{"formula": "m-HfO2 (-101) slab in vacuum (P21/c, 8 cation layers)", "case": "O-to-N exchange at 3:2, 1× per face per 35 Å² cell", "xc": "one-shot HSE06 on r2SCAN+rVV10 orbitals and geometries", "remark": "not checked against measurements; the k-mesh can miss a band edge", "ionisation energy (mean of both faces) [eV]": 7.06, "electron affinity (mean of both faces) [eV]": 1.81, "computed band gap (counting any surface states) [eV]": 5.25}
{"formula": "m-ZrO2 (100) slab in vacuum (P21/c, 6 cation layers)", "case": "surface loading of 2 NH3 for every 28 Å² of each face", "xc": "r2SCAN+rVV10", "remark": "the same calculation in HSE06 missed its lab check; sensitive to the arrangement of H; the k-mesh can miss a band edge", "ionisation energy (from the bulk band edge, mean of both faces) [eV]": 4.50}